Calculated properties

1. Y2PtAs2 (yttrium platinum arsenide), film with its surfaces parallel to the (11-20) planes, about 8 Å thick, orientation given in the ordered crystal's axes, with silver in place of the outermost platinum: GGA-PBEsol average nearest-neighbor distance 2.684 Å, out-of-plane distance between the outermost atoms 6.911 Å, nearest-neighbor distance between a substituted site and the rest of the film 2.578 Å
2. Y5Pd4In (P4/mmm), (110) surface, 9.9 Å film: r2SCAN meta-GGA average nearest-neighbor distance 2.900 Å, slab thickness between the outermost nuclei 7.679 Å, minimum nearest-neighbour distance 2.788 Å
3. V-Mo-Au compound V2MoAu (P4/nmm, No. 129), (001) face, 12.3 Å thick film: r2SCAN meta-GGA average nearest-neighbor distance 2.644 Å, slab thickness between the outermost nuclei 10.56 Å, minimum nearest-neighbour distance 2.603 Å
4. BaGaSbF (P4/nmm, No. 129), (101) face, 8.3 Å thick film: r2SCAN meta-GGA average nearest-neighbor distance 2.642 Å, slab thickness between the outermost nuclei 7.599 Å, minimum nearest-neighbour distance 2.544 Å
5. Mg-Ti-Ni compound Mg3TiNi4 (P4/mmm, No. 123), (110) face, 8.4 Å thick film: r2SCAN meta-GGA average nearest-neighbor distance 2.497 Å, slab thickness between the outermost nuclei 6.789 Å, minimum nearest-neighbour distance 2.349 Å
6. Sc-Ti-Ni compound ScTiNi2 (P4/mmm, No. 123), (110) face, 6.4 Å thick film: r2SCAN meta-GGA average nearest-neighbor distance 2.501 Å, slab thickness between the outermost nuclei 4.569 Å, minimum nearest-neighbour distance 2.356 Å
7. BaMgAsF, (100) film, about 11 Å thick (on the ordered crystal's own axes), with Bi for the outermost As: GGA-PBEsol average nearest-neighbor distance 2.616 Å, out-of-plane distance between the outermost atoms 9.546 Å, nearest-neighbor distance between a substituted site and the rest of the film 2.724 Å
8. IrNiCuAl (F-43m), (110) surface, 6.2 Å film: r2SCAN meta-GGA average nearest-neighbor distance 2.464 Å, slab thickness between the outermost nuclei 4.354 Å, minimum nearest-neighbour distance 2.413 Å
9. Co-Ag-Cu compound Co2Ag2Cu, film with its surfaces parallel to the (001) planes, about 11 Å thick, orientation given in the ordered crystal's axes, with ruthenium in place of the outermost silver: GGA-PBEsol average nearest-neighbor distance 2.457 Å, out-of-plane distance between the outermost atoms 8.746 Å, nearest-neighbor distance between a substituted site and the rest of the film 2.430 Å
10. MoAlN2 (molybdenum aluminum nitride) (P3m1, No. 156), (11-20) face, 6.0 Å thick film: r2SCAN meta-GGA average nearest-neighbor distance 1.869 Å, slab thickness between the outermost nuclei 4.618 Å, minimum nearest-neighbour distance 1.806 Å
11. Nd2O2S (P-3m1, No. 164), (11-20) face, 3.9 Å thick film: GGA-PBEsol average nearest-neighbor distance 2.274 Å, slab thickness between the outermost nuclei 2.036 Å, minimum nearest-neighbour distance 2.142 Å
12. BaCuCoF6 (barium copper cobalt fluoride) (C2, No. 5), (100) face, 5.6 Å thick film: GGA-PBEsol average nearest-neighbor distance 1.959 Å, slab thickness between the outermost nuclei 4.559 Å, minimum nearest-neighbour distance 1.837 Å
13. Mg5YAg6 (P2/m), (001) surface, 21.3 Å film: r2SCAN meta-GGA average nearest-neighbor distance 2.855 Å, slab thickness between the outermost nuclei 19.16 Å, minimum nearest-neighbour distance 2.766 Å
14. Pd3Ni7 (C2/m), (100) surface, 6.4 Å film: GGA-PBEsol average nearest-neighbor distance 2.466 Å, slab thickness between the outermost nuclei 5.009 Å, minimum nearest-neighbour distance 2.407 Å
15. MoReS3Te (Pm, No. 6), ultrathin sheet, 3-layer: r2SCAN+D3(BJ) average nearest-neighbor distance 2.440 Å, out-of-plane distance between the outermost atoms 16.60 Å, mean spacing of neighbouring layers 6.503 Å
16. Cu5Al2 (R-3m), (0001) surface, 14.3 Å film: r2SCAN meta-GGA average nearest-neighbor distance 2.539 Å, slab thickness between the outermost nuclei 12.21 Å, minimum nearest-neighbour distance 2.529 Å